Q: What does optB86b-vdW give for a 2D form of TaTe3 (#11) (1 layer) (remark: doubtful: it includes the strain energy of another functional's geometry)?
A: The ΔEf is -0.20 eV atom⁻¹.

Q: What does hybrid DFT (HSE06) give for CaZnP (C2/m)?
A: The ΔEf is -0.83 eV atom⁻¹.

Task: estimate the DFT (r2SCAN) result for a (010)-oriented surface of ordered Ga0.75Al0.25As0.5Sb0.5 (#8) (8.4 Å film).
Answer: ionisation energy 5.05 eV

Q: What does optB88-vdW give for AsAuSn (#5)?
A: The lowest optical-branch frequency at the BZ center (negative for an imaginary mode) is 46.01 cm-1.

Task: estimate the DFT (r2SCAN) result for BaIn2Ir4Sn4 (#121).
Answer: ΔEf -0.47 eV atom⁻¹

Task: estimate the PBEsol+DMFT result for O on the N site (O_N) (site 3 of 4) in N7Nb3Ta4 (#187) (14.3% O).
Answer: maximum PM-phase persistent d-shell moment 0.152 μ_B and instantaneous d-shell moment (maximum over sites) 1.599 μ_B

Task: estimate the DFT-PBEsol result for As2Mg2Y (#164) (remark: without LO-TO splitting).
Answer: top zone-centre optical mode 285 cm-1

Q: What does SevenNet-0+D3(BJ) (machine-learned potential) give for neutral S on the Se site (S_Se) (site 3 of 3) in ordered Hf0.5Zr0.5S1.25Se0.75 (#6) (24-atom cell, from the pure elements)?
A: The formation energy is -0.48 eV.

Task: estimate the DFT-PBEsol result for N substituting for S (3-fold site) in TlCuHfS3 (Cmcm) (1 in 18).
Answer: energy of substitution 1.84 eV

Q: What does rMS-RPBEl give for scandium orthotantalate (ScTaO4) (#31) (remark: doubtful: it includes the strain energy of another functional's geometry)?
A: The ΔEf is -2.98 eV atom⁻¹.

Q: What does HLE17 give for Sb substituting for Si (next to 3 Ru, 4 Sc and 2 Ti) in Sc2TiRu3Si3 (Cm) (1 in 9)?
A: The D(E) averaged from about 0.4 eV below to about 0.4 eV above EF is 0.489 states/eV per atom.

Task: estimate the MACE-MPA-0 (machine-learned potential) result for Pd5Se (C2/m).
Answer: volume per atom 15.7 Å³ per atom

Q: What does HSEsol give for BaSbAs2 (C2/m)?
A: The D(E) averaged from about 0.4 eV below to about 0.4 eV above EF is 0.050 states/eV per atom.

Task: estimate the hybrid DFT (HSE06) result for the (010) surface of Ga5AlN3Sb3 (Cm) (5.6 Å film).
Answer: surface energy 0.51 J/m²

Task: estimate the MACE-MPA-0+D3(BJ) (machine-learned potential) result for a 2D form of AsClSe (#11) (1 layer).
Answer: ΔEf -0.39 eV atom⁻¹

Task: estimate the DFT (LDA) result for Pb substituting for V in ZnV2O4 (I41/amd) (1 in 8) (remark: doubtful: it includes the strain energy of another functional's geometry).
Answer: energy of substitution 3.76 eV